HfNb2TiO8 (space group Pm, #6), P = 8 GPa | DFT (r2SCAN) | electronic DOS in a window of about ±0.4 eV centered on the Fermi energy: 0.419 states/eV per atom
PtPdGeSi (space group P2_1, #4) | PET-OMat-S (machine-learned potential) | V/N: 16.5 Å^3/atom